Simulation summary

Within rev-vdW-DF2, W-site Ni in free-standing 2H-WS2 single layer (remark: such values missed their lab check) is found to have an E(+/0) - E_VBM of 0.15 eV, an E_CBM - E(+/0) of 1.72 eV, a (+1/0) charge transition level relative to the vacuum level of -5.78 eV, an E(0/-) - E_VBM of 1.27 eV, an E_CBM - E(0/-) of 0.59 eV and a (0/-1) charge transition level relative to the vacuum level of -4.66 eV. Ca on the Al site in α-aluminium oxide (total magnetization (μB): 3 for q = +2, 2 for q = +1) was studied in HISS (remark: the spin is unsure; this method missed its lab check), where its E(2+/+) - E_VBM equals 0.69 eV and its E_CBM - E(2+/+) equals 8.76 eV. Within HISS, Zn in an interstitial position in zinc-blende Si0.5Ge0.5 (ordered-alloy cell, N↑ − N↓ equivalent to 1 μB with defect charge +1 and 0 μB with defect charge 0) (remark: this method missed its lab check) is found to have an E(+/0) - E_VBM of 0.77 eV and an E_CBM - E(+/0) of 0.58 eV. interstitial Se inside the layer in free-standing monolayer 2H-WSe2 was studied in dielectric-dependent range-separated hybrid r2SCAN (remark: the same atoms are lower as another defect; such values missed their lab check), where its E(2+/+) - E_VBM equals 0.16 eV, its E_CBM - E(2+/+) equals 2.42 eV, its (+2/+1) charge transition level relative to the vacuum level equals -5.61 eV, its E(+/0) - E_VBM equals 1.09 eV, its E_CBM - E(+/0) equals 1.49 eV and its (+1/0) charge transition level relative to the vacuum level equals -4.68 eV. Within hybrid DFT (HSE06), interstitial Co in 3R-MoS2 in R3m (remark: a lower state may be missing; less sure for a partly filled d or f shell; this method missed its lab check) is found to have an E(+/0) - E_VBM of 1.29 eV and an E_CBM - E(+/0) of 0.04 eV. Ru in an interstitial position in baddeleyite-type hafnium dioxide was studied in DD-RSH-CAM (remark: a lower state may be missing; less sure for a partly filled d or f shell; this method missed its lab check), where its E(4+/3+) - E_VBM equals 1.57 eV, its E_CBM - E(4+/3+) equals 5.22 eV, its E(3+/2+) - E_VBM equals 2.42 eV, its E_CBM - E(3+/2+) equals 4.36 eV, its E(2+/+) - E_VBM equals 3.37 eV and its E_CBM - E(2+/+) equals 3.41 eV. Within DD-r2SCAN, a complex of Li on the Zn site and a vacant Zn site in zinc monoxide (ZnO) (ground-state structure at each charge state q) (remark: the pair may not be bound; its two charges lie on unlike sites or axes; not checked against measurements) is found to have an E(2-/3-) - E_VBM of 2.57 eV, a pressure coefficient of the energy separation from the VBM up to the (-2/-3) level of 6 meV/GPa and a pressure coefficient of the depth of the (-2/-3) charge transition level below the conduction band edge of 10 meV/GPa. the O-site N dopant in amorphous InGaZnO (In/Ga/Zn = 2/2/1) (at the oxygen site whose three bonds to indium measured 2.05, 2.07 and 2.14 Å before defect formation) was studied in hybrid DFT (HSE06) (remark: a learned potential made the glass; not checked against measurements, and a related check on crystals missed; one site in one model), where its E(+/-) - E_VBM equals 1.73 eV. Within hybrid DFT (HSE06), Ir on the Si site in 4H-carborundum in #186 (ground-state structure at each charge state q) (remark: not checked against measurements) is found to have an E(0/-) - E_VBM of 2.36 eV, a pressure coefficient of the energy separation from the VBM up to the (0/-1) level of 6 meV/GPa and a pressure coefficient of the depth of the (0/-1) charge transition level below the conduction band edge of -3 meV/GPa. A vacancy of O in alpha-quartz SiO2 in P3221 (net spin 0 μB at charge 0 and 1 μB at charge -1) was studied in DFT (r2SCAN) (remark: the same atoms are lower as another defect; one charge would lose its carrier to a band; this method missed its lab check), where its E(0/-) - E_VBM equals 6.78 eV and its E_CBM - E(0/-) equals -0.17 eV. Within r2SCAN+rVV10 with HSE06 band edges + a polaron self-interaction correction, Ta on Hf's site in 1T-HfS2 in P-3m1 (remark: spin-orbit coupling matters here, and is left out; less sure for a partly filled d or f shell; a charge may not be stable; this method missed its lab check) is found to have an E(+/0) - E_VBM of 1.39 eV and an E_CBM - E(+/0) of 0.47 eV. Within hybrid DFT (HSE06), Si on the Zr site in monoclinic zirconium oxide in #14 (μ_tot(q = 0) = 0 μB, μ_tot(q = -1) = 1 μB, q = -1 in a metastable atomic configuration) is found to have an E(0/-) - E_VBM of 5.16 eV and an E_CBM - E(0/-) of 0.13 eV.